DFT results

crystal; case; method; remark; Fermi-level-independent charge state in the band gap of amorphous InGa3Zn2O8 [e]
a-Al2O3/a-InGa3Zn2O8 interface with a nearby oxygen vacancy; 1.9 Å deep in the a-Al2O3 layer measured from interface 2, bonded to 2 Al; HSE06; "one site in one model; shallow levels aren't counted; a lower structure may be missing"; 2
near-interface Sn_Ga plus H in an a-HfO2/a-InGa3Zn2O8 stack; within non-crystalline InGa3Zn2O8, 1.4 Å from interface no. 1; HISS; "one site in one model; shallow levels aren't counted; the passivant doesn't stay bonded at the defect; includes a wider rearrangement of the stack"; 2